Relaxed structures from a DFT study of these cases:
- HfCl4 adsorbed on a full inhibitor layer of acetone (bound by acetone → C3H5O* + ½ H2; 4.7 per nm²) on bare W(110)
- the reaction [C3H5O]* + HfCl4 → Cl* + [C3H5O]HfCl3 at a full inhibitor layer of acetone (bound by acetone → C3H5O* + ½ H2; 4.7 per nm²) on bare W(110)
- the reaction HfCl4 → HfCl3* + Cl* at a full inhibitor layer of acetone (bound by acetone → C3H5O* + ½ H2; 4.7 per nm²) on bare W(110)
- HfCl4 adsorbed on a full inhibitor layer of acetone (bound by acetone → C3H5O* + ½ H2; 4.7 per nm²), less one molecule per cell, on bare W(110)
- the reaction HfCl4 → HfCl3* + Cl* at a full inhibitor layer of acetone (bound by acetone → C3H5O* + ½ H2; 4.7 per nm²), less one molecule per cell, on bare W(110)

They can include metastable forms and reference structures, such as a clean host or a free molecule. Learned potentials proposed many of the starting structures, and made any amorphous part.

A slab (C18Cl4H30HfO6W84), relaxed in r2SCAN+rVV10 with the first 42 atoms held:
143
Lattice="12.9382 0 0 -5.9863 11.47 0 0 0 27.5" pbc="T T F"
W 3.862 0.273 6
W 11.586 0.819 6
W 6.373 1.365 6
W 1.159 1.912 6
W 8.883 2.458 6
W 3.669 3.004 6
W -1.545 3.55 6
W 6.179 4.096 6
W 0.965 4.643 6
W 8.69 5.189 6
W 3.476 5.735 6
W -1.738 6.281 6
W 5.986 6.827 6
W 0.772 7.374 6
W 8.497 7.92 6
W 3.283 8.466 6
W -1.931 9.012 6
W 5.793 9.558 6
W 0.579 10.104 6
W -4.635 10.651 6
W 3.09 11.197 6
W 0 0 8.235
W 7.724 0.546 8.235
W 2.51 1.092 8.235
W 10.235 1.639 8.235
W 5.021 2.185 8.235
W -0.193 2.731 8.235
W 7.531 3.277 8.235
W 2.317 3.823 8.235
W 10.042 4.37 8.235
W 4.828 4.916 8.235
W -0.386 5.462 8.235
W 7.338 6.008 8.235
W 2.124 6.554 8.235
W -3.09 7.101 8.235
W 4.635 7.647 8.235
W -0.579 8.193 8.235
W 7.145 8.739 8.235
W 1.931 9.285 8.235
W -3.283 9.832 8.235
W 4.441 10.378 8.235
W -0.772 10.924 8.235
W 0.753 7.376 10.446
W 3.855 0.275 10.476
W 11.572 0.825 10.469
W 6.364 1.366 10.455
W 1.169 1.921 10.462
W 8.883 2.471 10.515
W 3.644 3.007 10.463
W -1.54 3.533 10.485
W 6.192 4.105 10.482
W 0.955 4.652 10.479
W 8.682 5.197 10.473
W 3.465 5.727 10.476
W -1.746 6.267 10.488
W 5.977 6.844 10.459
W 8.495 7.913 10.484
W 3.283 8.459 10.472
W -1.912 9.007 10.456
W 5.809 9.538 10.461
W 0.589 10.119 10.476
W -4.622 10.656 10.469
W 3.117 11.213 10.49
W 5.041 2.117 12.609
W -0.153 2.747 12.599
W 4.822 4.923 12.6
W -3.086 7.207 12.636
W -0.549 8.183 12.638
W 1.956 9.253 12.61
W -3.2 9.825 12.619
W -5.924 11.422 12.609
W 7.782 0.581 12.675
W 2.533 1.076 12.694
W 7.437 3.275 12.678
W 2.349 3.778 12.709
W 10.056 4.332 12.75
W -0.428 5.483 12.666
W 7.27 6.061 12.728
W 2.119 6.552 12.675
W 4.639 7.614 12.676
W 7.108 8.785 12.677
W 4.45 10.338 12.662
W -0.642 10.885 12.692
W 10.253 1.658 12.804
O 8.342 4.546 14.115
O 6.429 0.034 14.348
O 3.611 4.401 14.325
O -3.375 11.174 14.294
O 9.068 0.854 14.378
O 11.648 2.301 14.38
C 8.497 6.87 14.521
C 3.162 9.899 14.511
C 7.315 10.339 14.549
C 1.277 0.025 14.611
C 6.116 2.426 14.577
C -1.557 4.717 14.565
H -0.43 4.727 14.636
C 3.305 6.791 14.577
H 2.036 9.848 14.629
C 5.54 1.073 14.665
C 2.75 5.448 14.679
H -3.306 6.812 14.655
H 4.421 6.841 14.742
C 10.837 3.374 14.753
C 7.731 5.663 14.777
H 7.866 9.408 14.776
C 3.787 11.178 14.769
H 7.163 2.452 14.914
H 5.514 3.139 15.135
H 8.147 7.688 15.142
H 3.599 9.133 15.145
H 2.807 7.488 15.249
H 6.46 10.434 15.204
H -1.961 5.441 15.269
H 1.846 1.842 15.59
H 1.396 4.147 15.736
Cl -0.336 8.348 15.731
C 1.201 0.979 15.77
H -1.74 11.264 15.828
C 4.762 0.75 15.91
H 0.186 1.347 15.898
H 9.305 2.371 15.932
C 1.916 5.096 15.881
C 10.052 3.156 16.019
H 6.217 4.689 15.966
H 11.217 0.669 16.067
H 4.02 1.52 16.115
C 7.015 5.42 16.062
H 1.175 5.872 16.076
C 4.474 11.36 16.092
H 9.565 4.082 16.312
H 6.565 6.365 16.375
H 4.923 10.425 16.428
H 1.53 0.482 16.69
H 5.468 0.71 16.75
H 9.705 0.174 16.835
H 10.752 2.881 16.817
H 2.564 4.999 16.761
H 7.696 5.098 16.86
Cl -3.689 9.196 17.307
Hf -1.599 8.277 17.652
Cl -1.831 6.064 18.267
Cl -0.5 9.438 19.311

A slab (C18Cl4H30HfO6W84), relaxed in r2SCAN+rVV10 with the first 42 atoms held:
143
Lattice="12.9382 0 0 -5.9863 11.47 0 0 0 27.5" pbc="T T F"
W 3.862 0.273 6
W 11.586 0.819 6
W 6.373 1.365 6
W 1.159 1.912 6
W 8.883 2.458 6
W 3.669 3.004 6
W -1.545 3.55 6
W 6.179 4.096 6
W 0.965 4.643 6
W 8.69 5.189 6
W 3.476 5.735 6
W -1.738 6.281 6
W 5.986 6.827 6
W 0.772 7.374 6
W 8.497 7.92 6
W 3.283 8.466 6
W -1.931 9.012 6
W 5.793 9.558 6
W 0.579 10.104 6
W -4.635 10.651 6
W 3.09 11.197 6
W 0 0 8.235
W 7.724 0.546 8.235
W 2.51 1.092 8.235
W 10.235 1.639 8.235
W 5.021 2.185 8.235
W -0.193 2.731 8.235
W 7.531 3.277 8.235
W 2.317 3.823 8.235
W 10.042 4.37 8.235
W 4.828 4.916 8.235
W -0.386 5.462 8.235
W 7.338 6.008 8.235
W 2.124 6.554 8.235
W -3.09 7.101 8.235
W 4.635 7.647 8.235
W -0.579 8.193 8.235
W 7.145 8.739 8.235
W 1.931 9.285 8.235
W -3.283 9.832 8.235
W 4.441 10.378 8.235
W -0.772 10.924 8.235
W 6.391 1.365 10.439
W -1.938 8.992 10.419
W 3.872 0.29 10.476
W 11.566 0.826 10.467
W 1.171 1.92 10.454
W 8.897 2.472 10.512
W 3.65 2.995 10.481
W -1.539 3.532 10.484
W 6.19 4.101 10.474
W 0.975 4.656 10.489
W 8.685 5.208 10.461
W 3.472 5.721 10.484
W -1.746 6.274 10.488
W 5.973 6.854 10.459
W 0.761 7.378 10.462
W 8.485 7.908 10.485
W 3.268 8.452 10.508
W 5.809 9.551 10.462
W 0.589 10.111 10.479
W -4.626 10.665 10.454
W 3.112 11.205 10.492
W -0.157 2.736 12.602
W 7.483 3.334 12.63
W 4.819 4.897 12.581
W -0.431 5.428 12.638
W -3.251 9.826 12.603
W -0.758 10.85 12.577
W -5.907 11.438 12.577
W 7.726 0.588 12.683
W 2.547 1.038 12.745
W 5.054 2.146 12.672
W 2.318 3.752 12.692
W 10.054 4.364 12.727
W 7.263 6.076 12.717
W -3.075 7.238 12.714
W 4.664 7.651 12.667
W -0.592 8.179 12.664
W 7.104 8.797 12.695
W 1.957 9.33 12.699
W 4.393 10.359 12.673
W 10.24 1.625 12.838
W 2.137 6.556 12.797
O 6.016 0.59 14.108
O 8.352 4.613 14.074
O 3.604 4.349 14.281
O 8.971 1.003 14.416
O 11.617 2.32 14.373
O -3.341 11.068 14.407
C 6.228 2.857 14.547
C -1.525 4.725 14.518
C 8.376 6.916 14.493
Cl 0.946 7.935 14.536
C 7.233 10.434 14.516
C 1.301 0.029 14.622
H -0.389 4.733 14.586
H 4.716 6.587 14.634
C 3.605 6.737 14.577
H -3.41 6.847 14.641
C 3.141 10.09 14.565
C 5.332 1.72 14.719
C 2.864 5.473 14.695
C 3.816 11.383 14.741
C 10.854 3.418 14.761
C 7.69 5.676 14.788
H 7.656 9.445 14.779
H 2.061 10.25 14.777
H 7.249 2.586 14.86
H 5.867 3.74 15.054
H -1.911 5.481 15.188
H 8.039 7.709 15.154
H 3.525 9.329 15.241
H 6.381 10.604 15.158
H 3.292 7.483 15.305
Hf -2.095 9.116 15.307
H 1.898 1.864 15.564
C 1.211 1.033 15.736
H 0.207 1.446 15.777
H 1.507 4.255 15.822
H 3.87 0.776 16.008
C 4.59 1.584 16.001
H 9.272 2.533 15.975
C 10.076 3.263 16.037
C 2.102 5.162 15.954
C 10.476 0.085 16.078
H 11.236 0.858 16.088
H 4.06 2.529 16.141
H 6.027 5.431 16.179
C 7.119 5.398 16.154
H 1.434 5.97 16.249
H 9.67 4.229 16.329
Cl -0.301 10.216 16.377
H 4.93 10.614 16.408
H 7.427 4.415 16.51
Cl -1.565 7.169 16.611
H 1.456 0.561 16.692
H 9.703 0.351 16.807
H 5.278 1.445 16.84
H 10.765 2.948 16.829
H 2.81 4.984 16.773
H 7.494 6.141 16.861
Cl -3.874 9.415 16.893

A slab (C18Cl4H30HfO6W84), relaxed in r2SCAN+rVV10 with the first 42 atoms held:
143
Lattice="12.9382 0 0 -5.9863 11.47 0 0 0 27.5" pbc="T T F"
W 3.862 0.273 6
W 11.586 0.819 6
W 6.373 1.365 6
W 1.159 1.912 6
W 8.883 2.458 6
W 3.669 3.004 6
W -1.545 3.55 6
W 6.179 4.096 6
W 0.965 4.643 6
W 8.69 5.189 6
W 3.476 5.735 6
W -1.738 6.281 6
W 5.986 6.827 6
W 0.772 7.374 6
W 8.497 7.92 6
W 3.283 8.466 6
W -1.931 9.012 6
W 5.793 9.558 6
W 0.579 10.104 6
W -4.635 10.651 6
W 3.09 11.197 6
W 0 0 8.235
W 7.724 0.546 8.235
W 2.51 1.092 8.235
W 10.235 1.639 8.235
W 5.021 2.185 8.235
W -0.193 2.731 8.235
W 7.531 3.277 8.235
W 2.317 3.823 8.235
W 10.042 4.37 8.235
W 4.828 4.916 8.235
W -0.386 5.462 8.235
W 7.338 6.008 8.235
W 2.124 6.554 8.235
W -3.09 7.101 8.235
W 4.635 7.647 8.235
W -0.579 8.193 8.235
W 7.145 8.739 8.235
W 1.931 9.285 8.235
W -3.283 9.832 8.235
W 4.441 10.378 8.235
W -0.772 10.924 8.235
W 3.853 0.275 10.476
W 11.562 0.822 10.459
W 6.368 1.361 10.451
W 1.164 1.923 10.462
W 8.878 2.467 10.503
W 3.642 3.005 10.454
W -1.541 3.534 10.482
W 6.195 4.105 10.462
W 0.963 4.662 10.502
W 8.691 5.208 10.479
W 3.467 5.726 10.475
W -1.739 6.271 10.511
W 5.979 6.849 10.453
W 0.764 7.372 10.455
W 8.493 7.91 10.495
W 3.285 8.447 10.474
W -1.932 9.007 10.459
W 5.81 9.54 10.456
W 0.575 10.116 10.47
W -4.624 10.657 10.472
W 3.111 11.207 10.483
W 5.042 2.116 12.573
W -0.153 2.734 12.598
W 7.457 3.287 12.646
W 4.839 4.912 12.563
W 1.979 9.296 12.591
W -5.937 11.426 12.577
W 7.756 0.567 12.69
W 2.549 1.067 12.685
W 2.354 3.76 12.702
W 10.07 4.319 12.741
W -0.459 5.435 12.705
W 7.251 6.049 12.715
W -3.098 7.233 12.731
W 4.647 7.622 12.668
W -0.529 8.209 12.661
W 7.116 8.781 12.691
W -3.202 9.822 12.666
W 4.452 10.324 12.658
W -0.651 10.843 12.712
W 10.22 1.654 12.805
W 2.153 6.536 12.782
O 8.343 4.567 14.103
O 6.37 0.151 14.344
O 11.619 2.112 14.337
O 3.735 4.31 14.277
O -3.429 11.24 14.305
O 9.06 0.785 14.365
C 6.185 2.531 14.504
C -1.538 4.484 14.55
C 8.367 6.886 14.492
C 3.143 9.84 14.494
C 7.259 10.39 14.527
C 1.227 0.058 14.627
C 5.516 1.229 14.64
C 3.477 6.71 14.609
H -3.383 6.801 14.603
Cl 0.326 6.92 14.581
H 2.004 9.805 14.59
C 10.763 3.166 14.686
H -0.445 4.343 14.715
C 2.92 5.358 14.708
H 4.595 6.751 14.711
H 7.796 9.442 14.735
C 7.696 5.644 14.788
C 3.765 11.106 14.779
H 7.227 2.462 14.852
H 5.646 3.305 15.038
H 3.549 9.065 15.135
H 8.061 7.68 15.166
H 6.4 10.479 15.175
H -1.909 5.202 15.268
H 3.024 7.382 15.336
Hf -1.792 8.608 15.422
H 1.777 1.898 15.56
C 1.134 1.038 15.76
H 1.507 4.12 15.79
H 4.08 0.171 15.886
C 4.705 1.057 15.889
H 0.118 1.4 15.883
H 4.057 1.927 16.012
H 9.25 2.221 15.959
C 10.009 2.997 15.983
C 2.2 4.946 15.968
H 11.185 0.571 16.115
H 6.295 4.624 16.097
C 7.06 5.395 16.113
C 4.433 11.271 16.112
H 9.547 3.944 16.25
H 1.659 5.764 16.438
H 6.591 6.327 16.435
H 4.868 10.326 16.44
Cl 0.066 9.537 16.549
H 1.469 0.562 16.686
H 5.382 0.995 16.747
H 2.96 4.594 16.677
H 9.655 0.077 16.848
H 10.731 2.756 16.771
Cl -3.503 9.552 16.755
H 7.808 5.133 16.869
Cl -1.965 6.722 16.899

A slab (C18H30O6W84), relaxed in r2SCAN+rVV10 with the first 42 atoms held:
138
Lattice="12.9382 0 0 -5.9863 11.47 0 0 0 25" pbc="T T F"
W 3.862 0.273 6
W 11.586 0.819 6
W 6.373 1.365 6
W 1.159 1.912 6
W 8.883 2.458 6
W 3.669 3.004 6
W -1.545 3.55 6
W 6.179 4.096 6
W 0.965 4.643 6
W 8.69 5.189 6
W 3.476 5.735 6
W -1.738 6.281 6
W 5.986 6.827 6
W 0.772 7.374 6
W 8.497 7.92 6
W 3.283 8.466 6
W -1.931 9.012 6
W 5.793 9.558 6
W 0.579 10.104 6
W -4.635 10.651 6
W 3.09 11.197 6
W 0 0 8.235
W 7.724 0.546 8.235
W 2.51 1.092 8.235
W 10.235 1.639 8.235
W 5.021 2.185 8.235
W -0.193 2.731 8.235
W 7.531 3.277 8.235
W 2.317 3.823 8.235
W 10.042 4.37 8.235
W 4.828 4.916 8.235
W -0.386 5.462 8.235
W 7.338 6.008 8.235
W 2.124 6.554 8.235
W -3.09 7.101 8.235
W 4.635 7.647 8.235
W -0.579 8.193 8.235
W 7.145 8.739 8.235
W 1.931 9.285 8.235
W -3.283 9.832 8.235
W 4.441 10.378 8.235
W -0.772 10.924 8.235
W 0.754 7.375 10.441
W 3.856 0.274 10.479
W 11.572 0.824 10.471
W 6.364 1.366 10.456
W 1.168 1.92 10.463
W 8.884 2.471 10.514
W 3.643 3.007 10.462
W -1.539 3.533 10.485
W 6.192 4.106 10.481
W 0.955 4.653 10.483
W 8.682 5.198 10.474
W 3.465 5.727 10.477
W -1.747 6.264 10.487
W 5.977 6.845 10.458
W 8.496 7.914 10.486
W 3.282 8.459 10.476
W -1.913 9.009 10.451
W 5.809 9.538 10.46
W 0.591 10.121 10.477
W -4.623 10.656 10.471
W 3.117 11.212 10.491
W 5.041 2.115 12.606
W -0.149 2.748 12.597
W 4.823 4.924 12.597
W -3.08 7.207 12.642
W -0.548 8.179 12.605
W 1.947 9.25 12.623
W -3.191 9.825 12.622
W -5.921 11.416 12.617
W 7.786 0.584 12.674
W 2.535 1.081 12.693
W 7.44 3.277 12.677
W 2.351 3.775 12.705
W -0.433 5.494 12.676
W 7.271 6.066 12.727
W 2.11 6.559 12.69
W 4.641 7.615 12.676
W 7.107 8.786 12.677
W 4.45 10.337 12.661
W -0.633 10.877 12.706
W 10.253 1.66 12.803
W 10.056 4.33 12.752
O 8.343 4.549 14.115
O 6.442 0.045 14.349
O 3.612 4.404 14.319
O -3.371 11.182 14.287
O 9.072 0.854 14.378
O 11.652 2.296 14.378
C 8.495 6.872 14.525
C 3.164 9.899 14.512
C 1.277 0.027 14.603
C 6.11 2.431 14.571
C -1.555 4.709 14.569
H -0.429 4.712 14.637
C 3.324 6.795 14.575
H 2.038 9.846 14.643
C 7.334 10.319 14.557
C 5.543 1.075 14.662
C 2.758 5.457 14.678
H -3.313 6.804 14.664
H 4.441 6.834 14.732
C 10.836 3.366 14.751
C 7.723 5.666 14.772
H 7.909 9.412 14.808
C 3.793 11.178 14.765
H 7.156 2.464 14.913
H 5.501 3.141 15.126
H 8.146 7.69 15.147
H 3.606 9.135 15.144
H 2.836 7.496 15.248
H 6.476 10.412 15.209
H -1.955 5.434 15.276
H 1.837 1.835 15.608
H 1.395 4.17 15.741
C 1.202 0.962 15.778
H -1.692 11.24 15.846
C 4.765 0.749 15.905
H 0.186 1.317 15.924
H 9.305 2.361 15.931
C 1.926 5.114 15.883
C 10.052 3.146 16.017
H 6.22 4.669 15.954
H 11.224 0.668 16.062
H 3.995 1.497 16.086
C 7.001 5.419 16.053
H 1.194 5.899 16.079
C 4.482 11.359 16.088
H 9.561 4.072 16.306
H 6.524 6.355 16.351
H 4.931 10.424 16.421
H 1.546 0.452 16.686
H 9.714 0.171 16.832
H 5.464 0.755 16.751
H 10.752 2.873 16.815
H 2.576 5.011 16.761
H 7.679 5.117 16.86
